{"formula": "GaBO3", "sg": "R-3c", "case": "on the lattice of AlBO3", "xc": "PBEsol", "lowest ω_opt(Γ) (< 0 if imaginary) [1/cm]": 222.3, "ε_∞ (isotropic average)": 3.620, "isotropically averaged refractive index n(λ → ∞)": 1.903, "birefringence Δn (n_e − n_o)": -0.095}